Computed values

Q: What does DFT-HSE06 give for GaAl5SbAs5 in Pmm2 (remark: doubtful)?
A: The mean electron mass is 0.29 electron masses.